Computed values

When the (100) surface of CaZnGa3 (space group I4mm) (4.1 Å film) is calculated with r²SCAN, the density of states within about 0.2 eV of the Fermi energy is 0.447 states/eV per atom.